Calculated properties

Hf3Zr3N4 (Cm)
functional: GGA-PBEsol
ΔHf: -1.6 eV atom⁻¹

Sn3N4 (I-43d)
functional: PBE0@PBE
calculated Eg: 1.6 eV
expt.: Sn3N4 (γ, spinel, Fd-3m): band gap = 1.55 eV